Computed values

SrTiV2O8 (space group C2/m) | r2SCAN (remark: has imaginary modes) | wavenumber of the most imaginary phonon mode: -49 cm-1 | upper limit of the phonon spectrum: 1006 cm-1 | highest LO phonon frequency at Γ: 995 cm-1
YIrO5 (space group C2/c) | r2SCAN (remark: has imaginary modes) | wavenumber of the most imaginary phonon mode: -59 cm-1